| Formula | Space group | System | Theory | Remark | Result |
|---|---|---|---|---|---|
| Cs2SeSO5 | P1 | - | MACE-MPA-0 (machine-learned potential) | without LO-TO splitting | highest phonon wavenumber at q = 0 (without LO–TO splitting) 1012 cm⁻¹ |
| NbPtAl$_2$ | P4/mmm | +1.5% [001] uniaxial strain | HSE06 | - | wavenumber of the lowest-lying optical phonon at the Brillouin zone centre (negative if imaginary) 90.98 cm⁻¹ |
| Ag$_3$VSSe$_3$ | R3m | - | PBEsol | doubtful | static relative permittivity 7.5 |
| Zn$_7$Se$_2$S$_4$Te | Cm | - | DD-PBE0 | - | calculated energy band gap 1.86 eV |
| Zr$_4$CSb$_2$P | P$\bar{3}$m1 | - | PET-OMat-S (machine-learned potential) | - | B$_0$ 126 GPa |
| B4PAs2Sb | Pmm2 | - | LDA | without LO-TO splitting | highest phonon wavenumber at q = 0 (without LO–TO splitting) 769 cm⁻¹ |
| Rb$_2$SnH$_6$ | P$\bar{3}$m1 | - | r2SCAN | - | electron effective mass 0.40 m_0 |
| RbTaSe$_2$ | P$\bar{6}$m2 | - | PET-OMat-S+D3(BJ) (machine-learned potential) | - | mean atomic volume 23.1 A^3/atom |
| iron(III) niobate | F222 | - | r2SCAN | - | magnetization M 0.00 Bohr magnetons per atom |
| Ba$_6$SrMg$_2$Ca$_3$ | Imm2 | - | LDA | doubtful: it includes the strain energy of another functional's geometry | excess enthalpy over a mechanical mixture of F$\bar{4}$3m Ba$_2$SrCa and F$\bar{4}$3m Ba$_2$MgCa 21.59 meV/atom |
| nickel dioxide | P6$_3$mc | (0001) in-plane biaxial strain of -0.75% | vdW-DF-cx | doubtful: it relaxed to a cell whose proportions differ from the given one's by over 8% | mean atomic volume 9.5 A^3/atom |
| Sc2PbTiO6 | R3 | +1.2% biaxial strain in the (0001) plane | r2SCAN | - | static relative permittivity 32.6 |
| cesium hexafluoroosmate(V) | R$\bar{3}$ | -3% [1$\bar{1}$00] uniaxial strain | HSE06 | doubtful: two programs disagree under PBEsol | minimum first-shell coordination distance d$_{min}$ of Cs 3.096 Å; longest center-to-vertex distance in the Cs coordination polyhedron 3.414 Å |
| SnHfSi2O8 | P2/m | - | PBEsol | - | electron effective mass 0.50 m_0 |
| Na$_2$CdSnTe$_4$ | I$\bar{4}$ | - | HISS+SOC | - | calculated energy band gap 2.08 eV |
| VPd | Pmma | +1.5% [100] uniaxial strain | HSE12 | - | calculated energy band gap 0.00 eV |